Calculated properties

ordered SrZnGe₀.₅Sn₀.₅(11-20) in P-6m2, no. 187, thickness t = 8.9 Å by MACE-MPA-0 (machine-learned potential) -> surface energy 0.8 J/m2
MgSnIn4Se8 in R3m by HISS -> average DOS within approximately ±0.4 eV of the Fermi level 0.131 states/eV per atom
intermetallic Ag₇In₃ in P-1, no. 2, neutral Ag-site vacancy (VAg) (site 1 of 4), supercell size: 30 atoms by DFT-HSE06 -> average DOS within approximately ±0.4 eV of the Fermi level 0.260 states/eV per atom
intermetallic Pt₃Ag in C2/m, no. 12, neutral Ag-on-Pt antisite defect (AgPt) (next to 3 Ag and 9 Pt), supercell size: 36 atoms by DFT-PBEsol (remark: doubtful: it relaxed to a cell whose proportions differ from the given one's by over 8%) -> average DOS within approximately ±0.4 eV of the Fermi level 1.056 states/eV per atom
CdZn₅S₄Te₂ in P3m1, no. 156, substitutional Se on the Te site (SeTe) (site 1 of 2), substitution level 1/8 by DFT-r2SCAN -> ΔE_sub -0.8 eV
Mg₂CdHgZn₂Te₆ in C2, no. 5 by WC (remark: doubtful: it includes the strain energy of another functional's geometry) -> mixing energy relative to MgHgZnTe₃ and MgCdZnTe₃ in the Imm2 structure 0.213 meV/atom
ilmenite-type LN in R-3, no. 148, substitutional vanadium on the Nb site, substitution level 1/8 by r2SCAN+D3(BJ)-ATM -> ΔE_sub 1.3 eV
barium manganese rhodium phosphide BaMnRhP₂ in I-4m2, no. 119, (100) surface plane, thickness t = 7.8 Å by WC -> average DOS within approximately ±0.2 eV of the Fermi level 0.575 states/eV per atom, spin polarization near E_F -38.91 %, maximum atom-resolved spin moment 2.828 μB